Calculated properties

r2SCAN+rVV10 run on Cs2PtTe2 in Cmmm finished: magnetic moment = 0.0 μB/atom
DFT (r2SCAN) run on Ga2Mg3P4 in R-3m finished: magnetic moment = 0.0 μB/atom
DFT (r2SCAN) run on MgO2V in R-3m finished: magnetic moment = 0.0 μB/atom
hybrid DFT (HSE06) run on YbBe11Se12 in P31m finished: magnetic moment = 0.0 μB/atom
HSEsol run on EuGe16Te31 in P1 (remark: the magnetic order is undecided) finished: magnetic moment = 0.1 μB/atom
DFT (r2SCAN) run on AsBaCu4S2 in P4/mmm finished: magnetic moment = 0.0 μB/atom
r2SCAN+U run on FeNi19O20 in C2/m finished: magnetic moment = 0.0 μB/atom
DFT (r2SCAN) run on Lu3Co in Pnma (remark: the magnetic order is undecided) finished: magnetic moment = 0.0 μB/atom
DFT (r2SCAN) run on KO2Sc5 in P-6m2 (remark: the magnetic order is undecided) finished: magnetic moment = 0.1 μB/atom
DFT (r2SCAN) run on Ba2Ge4Pd5 in Cmce finished: magnetic moment = 0.0 μB/atom
hybrid DFT (HSE06) run on Gd2N2O4SiTh in Cmc21 (remark: the magnetic order is undecided) finished: magnetic moment = 0.0 μB/atom
DFT (r2SCAN) run on KSc35As28Te14 in P-3 finished: magnetic moment = 0.0 μB/atom
hybrid DFT (HSE06) run on silicon mononitride in Cmc21 finished: magnetic moment = 0.0 μB/atom
DFT (r2SCAN) run on strontium orthotellurate in R-3 finished: magnetic moment = 0.0 μB/atom
DFT (r2SCAN) run on BMn3SnZr in P6/mmm (remark: the magnetic order is undecided) finished: magnetic moment = 0.0 μB/atom
DFT (r2SCAN) run on InKTe4Zr2 in R-3m (remark: the magnetic order is undecided) finished: magnetic moment = 0.1 μB/atom
DFT (r2SCAN) run on Sc6Ge2VS6 in Fm-3m finished: magnetic moment = 0.0 μB/atom
r2SCAN+D4 run on (C16H17ONTe)(C16H17O2N) in P1 finished: magnetic moment = 0.0 μB/atom
HSE06+D3 run on AlCsTe2 in I4/mcm finished: magnetic moment = 0.0 μB/atom
DFT (PBEsol) run on Mg2Sn5Te8 in P-3m1 finished: magnetic moment = 0.0 μB/atom
DFT (r2SCAN) run on Hf12TlGe4C6Bi in P-6 finished: magnetic moment = 0.0 μB/atom
r2SCAN+rVV10 run on C3F2KSc2Zr2 in R-3m finished: magnetic moment = 0.0 μB/atom
r2SCAN+rVV10 run on I2Sn2Te in P21/m finished: magnetic moment = 0.0 μB/atom
DFT (PBEsol) run on Ca12Si3O16(OH)4 in P4/n finished: magnetic moment = 0.0 μB/atom